Formula & System & Functional & Remark & Result \\
\hline
HMe-amd adsorbed on Co/Si-terminated CoSi(100) & HMe-amd: N,N'-dimethylacetamidine & rev-vdW-DF2 & this method missed its lab check & adsorption energy E$_{ads}$ (negative = bound) -1.91 eV; formation energy relative to CH$_{4}$(g), NH$_{3}$(g) and H$_{2}$(g) 2.64 eV \\
the aqueous cleavage of the Zr-O bond of Zr(OH)2F-OZr(OH)3 (a cluster model of ZrO2) by acid hydrolysis with H3O⁺ & 3 further explicit waters, etchant at 1 mol/L, hydrolysis & LC-ωPBE-D3(BJ)/SMD//B3LYP-D4 & this method missed its lab check; the change with temperature is unreliable; the metal has fewer neighbors than in many solids, so may react far more easily than its film; the metal may hold too few waters; ωB97M-V's barriers on metals are below measured ones; forms with a further bridge, which can be much lower, were left out & common logarithm of the transition-state theory (TST) rate per bond per second in 1 molar etchant at 80 °C 3.9; common logarithm of the transition-state theory (TST) rate per bond per second in 1 molar etchant at 160 °C 5.4 \\